{"compound": "ZnGeAsP", "space_group": "Cc, no. 9", "system": "free carriers (electrons)", "method": "r2SCAN with spin–orbit coupling", "Seebeck coefficient at 300 K (doping 1e+18 per cm³) [μV/K]": -424, "Seebeck coefficient at 300 K (doping 1e+19 per cm³) [μV/K]": -243, "Seebeck coefficient at 300 K (doping 1e+20 per cm³) [μV/K]": -113, "Seebeck coefficient at 300 K (doping 1e+21 per cm³) [μV/K]": -48}